First-principles data

| formula | space group | system | method | mean outward shift of the defect site's first shell of neighbours [Å] | largest shift of a host atom [Å] |
|---|---|---|---|---|---|
| Ba2GaAsP | Pmmn | neutral antisite Ga on the As sublattice (Ga(As)), cell size N_atoms = 30 | PBEsol | -0.135 | 0.135 |
| PbSn2HgTe4 (lead tin mercury telluride) | P2/m | neutral antisite Te on the Sn sublattice (Te(Sn)) (site 1 of 2), cell size N_atoms = 32 | r2SCAN | 0.014 | 0.097 |
| intermetallic Sc2CoGa | P4/mmm | neutral Ga vacancy (V(Ga)), cell size N_atoms = 32 | r2SCAN | -0.021 | 0.066 |
| Sr2Rh4NiSb3 | P-4m2 | neutral Sr-on-Rh antisite (site 3 of 3), 30-atom cell | r2SCAN | 0.472 | 0.725 |